Relaxed structures from a DFT study of C on As's site next to Ga on As's site in GaAs (F-43m)

They can include metastable forms, forms that only their symmetry keeps from distorting, and reference structures, such as a clean host or a free molecule. Many lattices were held, and may come from another functional. Learned potentials proposed many of the starting structures, and made any amorphous part.

A supercell with the defect (106 As, 1 C and 109 Ga atoms, charge +1), relaxed in r2SCAN:
216
Lattice="0 0 -17.0037 17.0042 0 0 0 -17.0043 0" pbc="T T T"
Ga 5.623 -16.981 -16.992
Ga 2.837 -14.184 -16.997
Ga 5.671 -11.345 -17
Ga 2.858 -8.508 -16.986
Ga 8.517 -8.517 -16.994
Ga 11.345 -5.671 -17
Ga 16.983 -5.623 -16.992
Ga 8.508 -2.859 -16.986
Ga 14.185 -2.837 -16.997
As 1.396 -15.647 -15.662
As 1.476 -4.179 -15.695
As 4.181 -1.473 -15.694
As 15.648 -1.395 -15.662
As 7.081 -15.589 -15.586
As 12.758 -15.59 -15.59
As 4.25 -12.755 -15.588
As 9.92 -12.757 -15.588
As 15.59 -12.758 -15.59
As 1.417 -9.92 -15.586
As 7.089 -9.926 -15.585
As 12.757 -9.92 -15.588
As 4.276 -7.099 -15.571
As 9.927 -7.089 -15.585
As 15.589 -7.08 -15.587
As 7.1 -4.275 -15.57
As 12.756 -4.249 -15.588
As 9.92 -1.417 -15.586
Ga 0.006 -14.208 -14.209
Ga 5.666 -14.169 -14.171
Ga 11.339 -14.175 -14.173
Ga 2.836 -11.341 -14.17
Ga 8.505 -11.341 -14.169
Ga 14.175 -11.339 -14.173
Ga 0.004 -8.497 -14.173
Ga 5.678 -8.52 -14.155
Ga 11.342 -8.505 -14.169
Ga 8.52 -5.678 -14.155
Ga 14.169 -5.666 -14.171
Ga 2.852 -5.634 -14.219
Ga 5.633 -2.852 -14.22
Ga 0.002 -2.809 -14.206
Ga 11.341 -2.837 -14.17
Ga 2.81 -0.002 -14.206
Ga 8.497 -0.004 -14.173
Ga 14.208 -0.006 -14.209
As 4.25 -15.6 -12.77
As 9.918 -15.59 -12.755
As 15.591 -15.59 -12.761
As 1.412 -12.77 -12.772
As 7.085 -12.755 -12.751
As 12.754 -12.754 -12.755
As 9.921 -9.92 -12.753
As 15.59 -9.918 -12.755
As 1.425 -7.06 -12.783
As 12.756 -7.085 -12.751
As 4.25 -4.249 -12.758
As 15.601 -4.249 -12.77
As 1.42 -1.42 -12.762
As 7.059 -1.425 -12.783
As 12.771 -1.412 -12.772
As 4.25 -9.927 -12.747
As 7.09 -7.09 -12.748
As 9.927 -4.25 -12.747
Ga 2.836 -8.492 -11.351
Ga 8.492 -2.836 -11.351
Ga 17.001 -17.002 -11.339
Ga 2.823 -14.178 -11.345
Ga 8.502 -14.172 -11.337
Ga 14.171 -14.172 -11.342
Ga 0.001 -11.343 -11.345
Ga 5.667 -11.341 -11.333
Ga 11.337 -11.337 -11.339
Ga 8.505 -8.505 -11.333
Ga 14.172 -8.502 -11.337
Ga 0.007 -5.663 -11.345
Ga 5.67 -5.67 -11.341
Ga 11.341 -5.667 -11.333
Ga 2.834 -2.834 -11.339
Ga 14.178 -2.824 -11.345
Ga 5.663 -0.006 -11.345
Ga 11.343 -0.001 -11.345
As 1.418 -15.59 -9.919
As 7.082 -15.592 -9.921
As 12.754 -15.589 -9.921
As 4.251 -12.76 -9.92
As 9.919 -12.754 -9.92
As 15.589 -12.754 -9.921
As 1.418 -9.915 -9.923
As 7.086 -9.921 -9.918
As 12.754 -9.919 -9.92
As 4.25 -7.084 -9.921
As 9.922 -7.086 -9.918
As 15.592 -7.081 -9.921
As 12.76 -4.251 -9.92
As 1.417 -4.249 -9.92
As 7.084 -4.25 -9.921
As 4.25 -1.417 -9.92
As 9.915 -1.418 -9.923
As 15.59 -1.418 -9.919
Ga 14.172 -17.002 -8.502
Ga 5.666 -14.175 -8.5
Ga 11.337 -14.169 -8.506
Ga 17.002 -14.172 -8.502
Ga 2.825 -11.343 -8.5
Ga 8.502 -11.337 -8.503
Ga 14.169 -11.337 -8.506
Ga 0 -8.495 -8.499
Ga 5.668 -8.502 -8.506
Ga 11.337 -8.503 -8.503
Ga 2.834 -5.666 -8.506
Ga 8.502 -5.668 -8.506
Ga 14.176 -5.666 -8.499
Ga 0.006 -2.83 -8.499
Ga 5.666 -2.834 -8.507
Ga 11.343 -2.826 -8.5
Ga 2.83 -0.006 -8.499
Ga 8.495 0 -8.499
As 4.24 -15.587 -7.082
As 9.917 -15.589 -7.085
As 15.587 -15.587 -7.087
As 1.42 -12.765 -7.073
As 7.084 -12.755 -7.085
As 12.753 -12.753 -7.085
As 4.255 -9.916 -7.08
As 9.919 -9.919 -7.085
As 15.589 -9.916 -7.085
As 1.414 -7.059 -7.065
As 7.086 -7.086 -7.084
As 12.755 -7.083 -7.085
As 9.916 -4.255 -7.081
As 4.247 -4.247 -7.087
As 15.587 -4.24 -7.082
As 1.413 -1.412 -7.079
As 7.059 -1.414 -7.065
As 12.766 -1.42 -7.073
Ga 11.341 -16.998 -5.674
Ga 16.995 -16.995 -5.652
Ga 8.502 -14.169 -5.67
Ga 14.17 -14.171 -5.672
Ga 5.666 -11.342 -5.661
Ga 11.336 -11.336 -5.671
Ga 16.998 -11.341 -5.674
Ga 2.814 -8.503 -5.671
Ga 8.504 -8.504 -5.664
Ga 14.169 -8.502 -5.67
Ga 5.661 -5.663 -5.683
Ga 11.343 -5.666 -5.661
Ga 2.834 -2.836 -5.666
Ga 8.503 -2.814 -5.671
Ga 5.637 -16.993 -5.644
Ga 2.824 -14.199 -5.633
Ga 16.993 -5.636 -5.643
Ga 14.2 -2.824 -5.633
As 12.751 -15.586 -4.252
As 15.587 -12.751 -4.252
As 1.411 -15.625 -4.205
As 7.073 -15.589 -4.244
As 4.247 -12.759 -4.248
As 9.916 -12.753 -4.25
As 1.421 -9.921 -4.246
As 7.083 -9.919 -4.25
As 12.753 -9.916 -4.25
As 4.263 -7.063 -4.223
As 9.92 -7.083 -4.25
As 15.59 -7.073 -4.244
As 7.064 -4.265 -4.224
As 12.759 -4.247 -4.248
As 1.364 -4.136 -4.194
As 4.135 -1.364 -4.193
As 9.921 -1.42 -4.246
As 15.625 -1.411 -4.205
Ga 2.702 -5.687 -2.932
Ga 5.695 -2.695 -2.938
Ga 8.503 -17.001 -2.849
Ga 14.18 -16.993 -2.838
Ga 5.618 -14.209 -2.821
Ga 11.338 -14.171 -2.844
Ga 16.993 -14.179 -2.838
Ga 2.833 -11.346 -2.826
Ga 8.494 -11.345 -2.827
Ga 14.17 -11.338 -2.844
Ga 5.68 -8.507 -2.81
Ga 11.345 -8.493 -2.827
Ga 17.001 -8.503 -2.849
Ga 8.508 -5.681 -2.809
Ga 14.21 -5.618 -2.822
Ga 11.346 -2.833 -2.826
Ga 0.165 -2.554 -2.612
Ga 2.553 -0.164 -2.611
C 1.328 -1.328 -1.455
As 4.171 -15.649 -1.432
As 9.917 -15.591 -1.411
As 15.62 -15.62 -1.415
As 1.416 -12.761 -1.417
As 7.063 -12.776 -1.423
As 12.765 -12.765 -1.413
As 4.252 -9.924 -1.415
As 9.926 -9.926 -1.418
As 15.591 -9.916 -1.412
As 1.422 -7.067 -1.377
As 7.099 -7.099 -1.395
As 12.776 -7.063 -1.423
As 9.925 -4.252 -1.415
As 15.649 -4.171 -1.432
As 7.069 -1.421 -1.375
As 12.762 -1.416 -1.417
Ga 4.178 -4.191 -1.235
Ga 2.491 -2.488 -0.321
Ga 0.166 -0.166 -0.232
Ga 8.495 -14.171 -0.002
Ga 14.196 -14.196 -0.006
Ga 0.008 -11.343 -0.004
Ga 11.344 -11.344 -0.002
Ga 14.171 -8.495 -0.002
Ga 5.657 -5.655 -0.024
Ga 11.343 -0.008 -0.004
